| Formula | Space group | System | Theory | Orientationally averaged lattice thermal conductivity κ_lat with grain-boundary scattering (d = 50 nm, T = 300 K, ML potential, BTE) [W/(m K)] |
|---|---|---|---|---|
| CuIrO2 | P63/mmc, hexagonal | temperature: 300, grain: 50 | Boltzmann equation in PET-MAD, on a structure that the potential relaxed and DFT didn't | 10.81 |